When Se substituting for S (site 1 of 2) in GaAlS3 (space group R32) (1 in 24) is calculated with HSE06, the calculated widest gap near the Fermi level is 2.264 eV and the calculated gap between filled and empty levels is 2.264 eV. We ran TM on the (100) surface of HfAuAg (space group P4/nmm) (5.1 Å film) (remark: doubtful: it includes the strain energy of another functional's geometry) and found that its surface energy is 1.99 J/m2. When Ba4 Sr1 Zn5 (space group P4/mmm, tetragonal) is calculated with LDA, the calculated band gap is 0.00 eV. When Al10 As5 Bi3 In2 P4 (space group P1, triclinic) is calculated with r2SCAN, the hole mass (harmonic mean over directions) is 0.232 m_e. We ran HSE06 on the Mg4 Se1 Te3 (11-20) surface (space group R3m, rhombohedral) (6.7-Å-thick slab) and found that its calculated smallest direct gap is 3.164 eV. We ran PBEsol on neutral antisite Cr on the P sublattice (site 1 of 3) in Cr1 Ir3 La2 P4 (space group P-4m2, tetragonal) (periodic cell with 30 atoms) (remark: not the ground state) and found that its density of states within about 0.4 eV of the Fermi level is 0.541 states/eV per atom, its spin polarisation near the Fermi level is 0.97 %, its net spin moment of the cell is 7.904 μB and its largest spin moment on one atom is 2.159 μB. When Hf5 Ru4 Zn1 (space group P4/mmm, tetragonal) is calculated with MACE-MPA-0 (machine-learned potential), the shear modulus (Hill average) is 75.13 GPa, the Young's modulus (Hill average) is 196.6 GPa, the elastic constant C11 is 284.9 GPa, the elastic constant C12 is 119.5 GPa, the elastic constant C13 is 118.5 GPa and the elastic constant C33 is 256.9 GPa. We ran optB88-vdW on Ga3 In1 Se4 (space group Pm-3m, cubic) and found that its formation energy is -0.45 eV/atom. When Y-site Zr in F6 Ga1 Y1 (space group Fm-3m, cubic) (1 out of 8) is calculated with r2SCAN+D3(BJ)-ATM, the net spin moment of the cell is 1 μB and the largest spin moment on one atom is 0.566 μB. We ran PBEsol on the (100) surface of Sc2CoSi2 (space group P4/mbm) (12.2 Å film) and found that its work function is 3.59 eV. When the As1 P2 Ta3 (11-20) surface (space group P-6m2, hexagonal) (6.6-Å-thick slab) is calculated with r2SCAN (remark: doubtful: the gap is so narrow that the bands may be crossed or inverted), the calculated band gap is 0.06 eV. When neutral antisite P on the Al sublattice (next to 1 As and 3 P) in Al3 As1 Ga1 P3 (space group Amm2, orthorhombic) (32-atom host supercell, chemical potentials taken from the elemental phases) is calculated with HSE06 (remark: doubtful: it includes the strain energy of another functional's geometry), the formation energy is 3.53 eV. When neutral antisite W on the Ta sublattice in Mo1 Ta1 W2 (space group Immm, orthorhombic) (36-atom host supercell, chemical potentials taken from the elemental phases) is calculated with HSE06 (remark: doubtful: it includes the strain energy of another functional's geometry), the formation energy is 0.40 eV. We ran LDA on the In1 Sb1 Sn1 (11-20) surface (space group R3m, rhombohedral) (8.5-Å-thick slab) and found that its work function is 4.54 eV. We ran PBEsol on Zn-site Cu in zinc metagermanate ilmenite (1 out of 8) and found that its substitution energy is 2.52 eV. When S-site P (site 2 of 2) in a sheet of S5 Se1 Sn3 (1 out of 20) is calculated with r2SCAN+D3(BJ), the net spin moment of the cell is 1 μB and the largest spin moment on one atom is 0.298 μB. We ran TASK on the (11-20) surface of Y3AsS2 (space group P-3m1) (9.8 Å film) and found that its density of states within about 0.2 eV of the Fermi level is 0.497 states/eV per atom. We ran BEEF-vdW on Li substituting for Hg (site 3 of 3) in Cd2Hg3Zn2Te7 (space group P1) (1 in 6) (remark: doubtful: it includes the strain energy of another functional's geometry) and found that its substitution energy is -1.12 eV. When the Al1 Ga1 N2 (100) surface (space group Pna21, orthorhombic) (8.2-Å-thick slab) is calculated with HSE06, the surface energy is 2.05 J/m2. When a neutral S-on-In antisite (next to 1 Ga and 3 Se) in a sheet of In3GaSe3S (32-atom cell) is calculated with PBEsol (remark: doubtful), the electron affinity is 5.66 eV. We ran rev-vdW-DF2 on N-site Br in Ge2 N2 O1 (space group Cmc21, orthorhombic) (1 out of 16) (remark: doubtful: it includes the strain energy of another functional's geometry) and found that its substitution energy is 3.34 eV. We ran LDA on Al2 Ca2 Ga1 (space group C2/m, monoclinic) and found that its density of states within about 0.2 eV of the Fermi level is 0.476 states/eV per atom. When In3 La2 Mg3 Y1 Zn6 (space group F222, orthorhombic) is calculated with r2SCAN, the formation energy is -0.40 eV/atom. When Si2 W1 Zr2 (space group P4/mbm, tetragonal) is calculated with PBEsol, the calculated band gap is 0.00 eV. We ran r2SCAN on neutral antisite Ru on the Cu sublattice in Cu1 Ni1 Ru2 (space group P4/mmm, tetragonal) (periodic cell with 36 atoms) and found that its mean outward shift of the defect site's first shell of neighbours is 0.007 Å and its largest shift of a host atom is 0.036 Å. When Si-site As in Cu3 Si2 Sr1 (space group P63/mmc, hexagonal) (1 out of 12) is calculated with PBEsol, the substitution energy is -0.25 eV. When neutral antisite Rh on the As sublattice in As2 Ba1 Fe1 Rh1 (space group I-4m2, tetragonal) (periodic cell with 25 atoms) is calculated with r2SCAN (remark: doubtful: the cells may be in different spin or electronic states, so their differences needn't come from the stated change), the density of states within about 0.4 eV of the Fermi level is 0.667 states/eV per atom and the net spin moment of the cell is 13.13 μB. We ran PBEsol on Cs1 Lu1 Te2 (space group P63/mmc, hexagonal) and found that its bulk modulus is 30 GPa. We ran r2SCAN on Ni-site Al (site 2 of 3) in Fe3 Ni5 Pt2 (space group P4/mmm, tetragonal) (5% Al substitution) and found that its density of states within about 0.4 eV of the Fermi level is 0.845 states/eV per atom, its spin polarisation near the Fermi level is -55.44 %, its net spin moment of the cell is 49.16 μB and its largest spin moment on one atom is 3.004 μB. We ran PET-OMat-S (machine-learned potential) on YCu2Ga2 (space group P4/nmm) and found that its volume is 17.2 Å³/atom. We ran PBEsol on Co10NiPtAl4 (space group Imm2) and found that its volume is 11.3 Å³/atom. We ran vdW-DF2 on Ti2Fe3As2 (space group R3m) and found that its bulk modulus is 151 GPa.